Compound, Space group, Method, Result
NaCa2NTe, Imma, HSE06+D3, net spin moment 0.00 μB per atom
Sn2NF, Pccm, r²SCAN+rVV10, net spin moment 0.00 μB per atom
LiBaSb, P6_3/mmc, r²SCAN+rVV10, calculated density 4.65 g/cm³; E_compound − E_competing phases -70 meV atom⁻¹; E_coh 3.35 eV/atom
Sc9Bi5O5, P4/n, r²SCAN+rVV10, shear elastic modulus 43 GPa; E 112 GPa